DFT results

Within hybrid DFT (HSE06), the (V_B + C_N) complex in cubic boron nitride (charge 0, spin 1, about C3v symmetry, nucleus: B with 3 N at 1.55 to 1.59 Å and 1 C at 1.56 Å, 3.04 Å from the atom with the most spin, mean of 3 alike) (remark: in a test radical the isotropic part was over 25% off the all-electron value) is found to have a smallest-magnitude principal value of the ¹¹B hyperfine tensor of 0.84 MHz, a principal ¹¹B hyperfine coupling constant with the second-largest absolute value of 1.18 MHz, a boron-11 HFC principal value (largest in magnitude) of 2.65 MHz and a core spin-polarisation contribution to the ¹¹B Fermi contact term of -0.33 MHz.